First-principles data

bare Al(111), reaction SiCl4 → SiCl3* + Cl* (dissociative adsorption), 1.10 nm² cell; transition-state theory on r2SCAN+rVV10 (remark: this method missed its lab check on barriers); log10 of the rate constant in s⁻¹ from the adsorbed state at 300 °C 4.8; log10 of the rate constant in s⁻¹ from the adsorbed state at 400 °C 6.0
product complex for the gas-phase ligand-exchange reaction CoCl2 + SiH2I2 → CoClI + SiH2ClI, quartet; r2SCAN-D4//ωB97X-D3(BJ) (remark: not checked against measurements); 298 K enthalpy referenced to the isolated reactants -80.8 kJ/mol
non-crystalline In-Ga oxide of metal composition In:Ga = 1:5, O atom (bonded to 1 In and 2 Ga; 3.75 Å from the defect) at an O vacancy (charge +2; the missing O was bonded to 3 Ga; nearest metals Ga at 2.2 Å, Ga at 2.3 Å, Ga at 2.3 Å, Ga at 3.4 Å and In at 3.4 Å); DFT (r2SCAN) (remark: such values missed their lab check; a learned potential made the glass); oxygen-17 quadrupolar coupling C_Q 5.92 MHz; ηQ 0.27
BP (F-43m), in tension along [111], other stresses relaxed; HSE06 on r2SCAN geometries (remark: on a coarse k-mesh that may miss the band edges); band gap at the r2SCAN maximum stress 1.44 eV